{"formula": "orthorhombic CaO3", "sg": "No. 41", "xc": "BEEF-vdW", "remark": "doubtful: it includes the strain energy of another functional's geometry", "formation enthalpy [eV/atom]": -1.49}
{"formula": "orthorhombic WMoGeSi3", "sg": "No. 63", "xc": "r²SCAN+SOC", "density of states within about 0.4 eV of the Fermi energy [states/eV per atom]": 0.116}
{"formula": "hexagonal SrCu3Ge2", "sg": "No. 194", "case": "Li incorporated on the Cu sublattice (LiCu) (7-fold site), 1 in 18", "xc": "r²SCAN+rVV10", "density of states within about 0.4 eV of the Fermi energy [states/eV per atom]": 0.378}
{"formula": "rhombohedral ordered MgS0.5Te0.5", "sg": "No. 160", "case": "neutral interstitial S (S_i), 64-atom cell, from the pure elements", "xc": "r2SCAN meta-GGA", "formation energy [eV]": 0.45}
{"formula": "monoclinic Al2S2Se", "sg": "No. 12", "xc": "HSE06+D3", "volume per atom [A^3/atom]": 21.5}
{"formula": "(110) tetragonal Nb4VIr5 surface", "sg": "No. 123", "case": "4.0 Å film", "xc": "r2SCAN meta-GGA", "electron work function [eV]": 4.42}
{"formula": "TiCu6GeSe8", "sg": "I-4m2", "case": "I substituting for Se (next to 3 Cu and 1 Ti), 1 in 16", "xc": "r2SCAN meta-GGA", "ΔE_sub [eV]": -0.03}
{"formula": "(11-20) rhombohedral KBiSSe surface", "sg": "No. 160", "case": "8.3 Å film", "xc": "r²SCAN+rVV10", "VBM depth below vacuum [eV]": 4.60}
{"formula": "SnSi5CGe5", "sg": "Pmm2", "case": "neutral Sn vacancy, 48-atom cell, from the pure elements", "xc": "DFT-LDA", "remark": "doubtful: it includes the strain energy of another functional's geometry", "formation energy [eV]": 0.27}
{"formula": "orthorhombic SrIrIn6", "sg": "No. 51", "case": "neutral Ir monovacancy (VIr), 32-atom cell", "xc": "r2SCAN meta-GGA", "density of states within about 0.4 eV of the Fermi energy [states/eV per atom]": 0.353}
{"formula": "monoclinic Ta3WSe8", "sg": "No. 8", "case": "neutral Se monovacancy (VSe) (site 4 of 8), 36-atom cell, from the pure elements", "xc": "SevenNet-0 (machine-learned potential)", "remark": "doubtful: it includes the strain energy of another functional's geometry", "formation energy [eV]": 2.14}
{"formula": "(0001) rhombohedral Rh3In4 surface", "sg": "No. 166", "case": "14.5 Å film", "xc": "r2SCAN meta-GGA", "calculated energy gap [eV]": 0.00}
{"formula": "LaTi2Ga4", "sg": "I4/mmm", "case": "(100) surface, 13.7 Å film", "xc": "DFT (PBEsol)", "density of states within about 0.2 eV of the Fermi energy [states/eV per atom]": 1.027}
{"formula": "orthorhombic Sr2SnP2", "sg": "No. 36", "xc": "DFT (PBEsol)", "harmonic mean of the directional hole effective masses [m₀]": 0.293}
{"formula": "Mn3Co5Ni2", "sg": "P4/mmm", "xc": "BEEF-vdW", "remark": "not the ground state", "total magnetic moment per atom [Bohr magnetons per atom]": 1.05}
{"formula": "tetragonal PtPd12Sn3", "sg": "No. 123", "case": "neutral Pd monovacancy (VPd) (site 1 of 5), 32-atom cell, from the pure elements", "xc": "vdW-DF2", "remark": "doubtful: it includes the strain energy of another functional's geometry", "formation energy [eV]": -0.06}
{"formula": "tetragonal Pd6NiAg", "sg": "No. 123", "case": "neutral Ag monovacancy (VAg), 32-atom cell, from the pure elements", "xc": "PET-OMat-S (machine-learned potential)", "formation energy [eV]": 1.37}
{"formula": "(001) monoclinic Ni2PtF8 surface", "sg": "No. 12", "case": "4.2 Å film", "xc": "HSE06 hybrid DFT", "remark": "not the ground state", "calculated energy gap [eV]": 4.07}
{"formula": "orthorhombic PtPdAl", "sg": "No. 62", "case": "neutral Al monovacancy (VAl), 24-atom cell, from the pure elements", "xc": "rev-vdW-DF2", "remark": "doubtful: it includes the strain energy of another functional's geometry", "formation energy [eV]": 3.17}
{"formula": "Mo6MnTe6", "sg": "C2/m", "case": "neutral O interstitial, 26-atom cell", "xc": "r2SCAN meta-GGA", "remark": "not the ground state", "density of states within about 0.4 eV of the Fermi energy [states/eV per atom]": 0.168, "spin polarization near the Fermi level [%]": -19.46, "cell spin magnetic moment [μB]": 9.715, "largest on-site spin moment [μB]": 4.385}
{"formula": "tetragonal Zr4ZnGa", "sg": "No. 97", "case": "neutral antisite Ga on the Zr sublattice (GaZr), 24-atom cell", "xc": "r2SCAN meta-GGA", "mean outward relaxation of the nearest neighbours around the defect [Å]": -0.005, "largest host-atom relaxation distance [Å]": 0.057}
{"formula": "TiTa2W2Mo4", "sg": "C2/m", "xc": "r2SCAN meta-GGA", "minimum distance between any two atoms [Å]": 2.685}
{"formula": "orthorhombic BaIr2Sn2", "sg": "No. 67", "case": "Pt incorporated on the Ir sublattice (PtIr) (4-fold site), 1 in 12", "xc": "r2SCAN meta-GGA", "unit cell dimension a [Å]": 6.465, "b [Å]": 6.560, "cell parameter along the c axis [Å]": 11.01, "⟨dNN⟩ (dopant site, 4-fold coordination) [Å]": 2.704, "ΔV_atom/V_atom [%]": 0.360}
{"formula": "trigonal CaInAlF6", "sg": "No. 149", "case": "Cu incorporated on the Ca sublattice (CuCa), 1 in 6", "xc": "r2SCAN meta-GGA", "ΔE_sub [eV]": 7.07}